compound; space group; system; theory; remark; E_f [eV]
HfZrGe2As2; P4mm; neutral point defect V(As) (5-fold site), pure-element reservoirs, 24-atom supercell; LDA; doubtful: it includes the strain energy of another functional's geometry; 2.8
TaNb14Mo; P4/mmm; neutral point defect Mo(Nb) (site 4 of 5), pure-element reservoirs, 32-atom supercell; r2SCAN; -; -0.2
AgGeAsO5; C2/c; neutral Ge vacancy, 32-atom cell, from the pure elements; HSE06; doubtful: it includes the strain energy of another functional's geometry; 9.0
ZnCr2SnO6; R3; neutral Cr-on-Sn antisite, 40-atom cell, from the pure elements; r2SCAN; -; -1.0
YInAl2N4; I-4; neutral O interstitial, 40-atom cell, from the pure elements; r2SCAN+rVV10; doubtful: it includes the strain energy of another functional's geometry; -0.4
Ca8N4Se; I-4m2; neutral point defect Ca(i), pure-element reservoirs, 26-atom supercell; PET-MAD-S 1.6 (machine-learned potential); -; 1.1
GaAl2BAs4; R3m; neutral point defect Al(As) (next to 1 Al and 3 B), pure-element reservoirs, 32-atom supercell; LDA; doubtful: it includes the strain energy of another functional's geometry; 1.6
In6Ga2Te3Se5; P3m1; neutral point defect V(In) (site 4 of 6), pure-element reservoirs, 48-atom supercell; PET-OMat-S+D3(BJ) (machine-learned potential); -; 1.6